Computed values

MgLa2Ni4Ge3 (P-4m2, tetragonal), neutral lanthanum vacancy (VLa), 30-site supercell | DFT (LDA) | N(E) within ~0.4 eV of EF: 0.712 states/eV per atom
Pd12Ag3Cu (P4/mmm, tetragonal), neutral palladium-on-silver antisite (PdAg) (site 1 of 2), 32-site supercell | DFT-PBEsol | N(E) within ~0.4 eV of EF: 1.142 states/eV per atom
monteponite (cadmium oxide), cadmium-site strontium (SrCd), site fraction 1/16 | WC (remark: doubtful: the average over energy may be far from the value at the Fermi level itself, and can even change the other way) | N(E) within ~0.4 eV of EF: 0.314 states/eV per atom
Ba5CaSi12 (Cm), close pair | DFT-PBEsol | N(E) within ~0.4 eV of EF: 0.496 states/eV per atom
ordered Zr0.5Ti0.5Te2 (P2/m, monoclinic), titanium-site calcium (CaTi), site fraction 1/4 | DFT (LDA) | N(E) within ~0.4 eV of EF: 0.355 states/eV per atom
Ti4N3 (I4/mmm, tetragonal), nitrogen-site carbon (CN) (site 2 of 2), C doping level: 16.7% | DFT-r2SCAN | N(E) within ~0.4 eV of EF: 0.546 states/eV per atom
Sc2CrC2 (C2/m), V substituting for Cr, 1 in 6 | DFT-HSE06 | N(E) within ~0.4 eV of EF: 0.399 states/eV per atom
Ti3S5Te (P3m1), Sb substituting for Te, 1 in 4 | HISS | N(E) within ~0.4 eV of EF: 0.218 states/eV per atom
NiGaF6 (R-3, rhombohedral), gallium-site cadmium (CdGa), site fraction 1/4 | DFT (LDA) | N(E) within ~0.4 eV of EF: 0.319 states/eV per atom | spin polarization near the Fermi level: 40.76 % | net spin magnetization integrated over the cell: 3 μB | maximum spin magnetic moment on a single atom: 0.723 μB
HfZr2Se3Te3 (Cm, monoclinic) | DFT (LDA) | N(E) within ~0.4 eV of EF: 0.264 states/eV per atom
Pt2AgGa (P4/mmm, tetragonal) | DFT-PBEsol | N(E) within ~0.4 eV of EF: 0.255 states/eV per atom
PdAuO2 (P6_3/mmc, hexagonal), neutral gold-on-palladium antisite (AuPd), 32-site supercell | DFT-HSE06 | N(E) within ~0.4 eV of EF: 0.400 states/eV per atom
PtIn2 (Fm-3m), Sc substituting for In, 1 in 16 | N12 | N(E) within ~0.4 eV of EF: 0.443 states/eV per atom
Y2BiO2 (I4/mmm) | DFT-HSE06 | N(E) within ~0.4 eV of EF: 0.107 states/eV per atom
ordered Sc3In0.5Ga0.5 (P4/mmm, tetragonal), gallium-site silicon (SiGa), site fraction 1/4 | DFT (LDA) | N(E) within ~0.4 eV of EF: 1.379 states/eV per atom
SrCaCuGe2Si (Fmmm, orthorhombic), neutral strontium vacancy (VSr), 24-site supercell | r2SCAN+D3(BJ) | N(E) within ~0.4 eV of EF: 0.296 states/eV per atom
Zr4RuN2 (Cmcm, orthorhombic) | optB86b-vdW | N(E) within ~0.4 eV of EF: 0.514 states/eV per atom
BaSrCaRuO6 (F-43m, cubic) | DFT-PBEsol (remark: not the ground state) | N(E) within ~0.4 eV of EF: 0.402 states/eV per atom | spin polarization near the Fermi level: 54.71 % | Γ-point frequency of the computational cell's topmost phonon branch: 779.0 cm⁻¹ | maximum spin magnetic moment on a single atom: 0.994 μB
LaAuGe (P-6m2, hexagonal), germanium-site arsenic (AsGe), site fraction 1/12 | DFT-HSE06 | N(E) within ~0.4 eV of EF: 0.430 states/eV per atom
Zr4TiNbN6 (P3m1), O substituting for N (site 2 of 6), 1 in 24 | HISS (remark: doubtful: the cells may differ in a second way, such as a distortion that only some of them made, so their differences needn't come from the stated change) | N(E) within ~0.4 eV of EF: 0.288 states/eV per atom
Pd12AuSn3 (P4/mmm, tetragonal) | rMS-RPBEl | N(E) within ~0.4 eV of EF: 0.736 states/eV per atom
Fe6ZnInN2 (Fm-3m), neutral Fe-on-In antisite, 40-atom cell | DFT-r2SCAN | N(E) within ~0.4 eV of EF: 0.637 states/eV per atom | spin polarization near the Fermi level: -67.94 % | net spin magnetization integrated over the cell: 58.03 μB | maximum spin magnetic moment on a single atom: 3.067 μB
Sc4As2PS (Imma, orthorhombic) | DFT-PBEsol | N(E) within ~0.4 eV of EF: 0.255 states/eV per atom | Γ-point frequency of the computational cell's topmost phonon branch: 308.4 cm⁻¹ | mixing energy relative to Sc4As3S and Sc4P3S in the Cmmm structure: 6.52 meV per atom
YAuSi (P63/mmc), neutral Au-on-Si antisite, 24-atom cell | DFT-HSE06 | N(E) within ~0.4 eV of EF: 0.380 states/eV per atom
Sr3AlO (Pm-3m, cubic) | mBEEF | N(E) within ~0.4 eV of EF: 0.656 states/eV per atom
MnAl3 (Fmmm, orthorhombic) | DFT-r2SCAN | N(E) within ~0.4 eV of EF: 0.282 states/eV per atom | spin polarization near the Fermi level: 32.82 % | G_VRH: 85.53 GPa | Young's modulus (Voigt–Reuss–Hill average): 207.8 GPa | maximum spin magnetic moment on a single atom: 2.263 μB | Hill-averaged Poisson ratio: 0.215
YNi4GaAl2 (R-3m, rhombohedral) | BLYP (remark: doubtful: the average over energy may be far from the value at the Fermi level itself, and can even change the other way) | N(E) within ~0.4 eV of EF: 0.504 states/eV per atom
YRhAl5 (P4/mmm, tetragonal), aluminum-site cadmium (CdAl) (12-fold site), Cd doping level: 10% | DFT (LDA) | N(E) within ~0.4 eV of EF: 0.283 states/eV per atom
Zr5BSn3 (P6_3/mcm, hexagonal), tin-site bismuth (BiSn), site fraction 1/12 | DFT-r2SCAN | N(E) within ~0.4 eV of EF: 0.565 states/eV per atom
Mn5NiS8 (I-4m2), Cu substituting for Mn (4-fold site), 1 in 10 | vdW-DF-cx | N(E) within ~0.4 eV of EF: 0.521 states/eV per atom | spin polarization near the Fermi level: -33.69 % | net spin magnetization integrated over the cell: 15.55 μB | maximum spin magnetic moment on a single atom: 3.203 μB
Ti5NbC3N3 (P3m1, trigonal), nitrogen-site phosphorus (PN) (site 3 of 3), site fraction 1/12 | DFT-PBEsol | N(E) within ~0.4 eV of EF: 0.340 states/eV per atom
VMo2TaS8 (Imm2, orthorhombic), neutral tantalum-on-molybdenum antisite (Ta_Mo), 24-site supercell | HSE06+D3(BJ) | N(E) within ~0.4 eV of EF: 0.134 states/eV per atom | spin polarization near the Fermi level: 2.86 % | net spin magnetization integrated over the cell: 4.005 μB | maximum spin magnetic moment on a single atom: 1.438 μB